Calculated properties

compound; case; method; remark; F 1s binding energy (referenced to the vacuum level of the adsorbate-free surface, calibrated to one measured line) [eV]
fluorinated monoclinic HfO2(-111), with 18.3 F per nm²; "surface F atom (bonded to 2 Hf; 0.3 Å below the adsorbate-free surface's top heavy atom; one of 2 alike) beside intact adsorbed Hf(NEtMe)4, coverage 0.76 per nm²"; PBEsol ΔSCF on r2SCAN+rVV10 geometries; "its lab check passed, but had no case like this; the surface is metastable, as it has a lower form; a bond of the surface opens"; 692.15
pristine monoclinic ZrO2(-111); "F atom (bonded to C; F-C 1.31 Å; one of 2 alike) of intact adsorbed hexafluorobutadiene, adsorbed at an areal density of 0.75/nm²"; r2SCAN ΔSCF on r2SCAN+rVV10 geometries; "its lab check passed, but had no case like this; at best metastable, as a reacted form is lower"; 693.33